DFT results

Fr2KV3F12 (R-3, no. 148) | r2SCAN+U | potassium 3p occupation number per atom: 6.0 | VBM-referenced center of mass of the occupied K 3p partial DOS: -12.16 eV | vanadium 3d occupation number per atom: 2.9 | VBM-referenced center of mass of the occupied V 3d partial DOS: -2.41 eV | fluorine 2p occupation number per atom: 5.6 | VBM-referenced center of mass of the occupied F 2p partial DOS: -4.73 eV
Ir2Ge3 (R-3c) | r2SCAN meta-GGA | ε′(633 nm): 10 | imaginary part of the dielectric constant at a wavelength of 633 nm: 17
Sr3SnSe4 (Pmm2, no. 25) | HSE06 hybrid DFT | theoretical band-gap energy: 1.08 eV
Ra2BiAt (R-3m, no. 166) | r2SCAN+rVV10 shifted to the HSE06 gap | theoretical offset of the absorption onset above the band gap: 0.07 eV | lowest photon energy with direct absorption coefficient α_dir ≥ 10 μm⁻¹: 1.79 eV | coefficient of direct absorption for 589 nm light: 18 per μm | maximum theoretical PV efficiency for a 0.5-micrometer-thick absorber (direct absorption only): 30.6 %
TaMoPt2 (I4/mmm) | r2SCAN meta-GGA | electronic density of states N(E_F) with SO coupling: 0.67 per eV per atom
Pd8Se2S (C2/m) | r2SCAN meta-GGA | CIELAB lightness L*: 78 | CIELAB a*: 1 | b* (CIELAB color): 2 | C*_ab: 2
AlRhSe3 (Pnma, no. 62) | r2SCAN meta-GGA | hole mass along the b-axis: 1.4 m_e | hole eff. mass (a direction): 1.8 m_e | effective mass of holes in the c direction: 1.9 m_e
Y3CuGeS7 (P63, no. 173) | r2SCAN shifted to the HSE06 gap | lowest photon energy with direct absorption coefficient α_dir ≥ 1 μm⁻¹: 3.12 eV | theoretical offset of the absorption onset above the band gap: 0.26 eV | lowest photon energy with direct absorption coefficient α_dir ≥ 10 μm⁻¹: 3.56 eV | coefficient of direct absorption for 589 nm light: 0.00 per μm | maximum theoretical PV efficiency for a 0.5-micrometer-thick absorber (direct absorption only): 3.3 %